DFT results

## SiH3(NiPr2) on 1 ML Cl-capped Si(111) (one Cl atop each top Si), molecularly adsorbed at 0.87 per nm²
r²SCAN+rVV10 results
remark: the gap nearly closes, so it's sensitive to the cell and method
minimum nonbonded H(ads)···Cl(surf) distance: 2.97 Å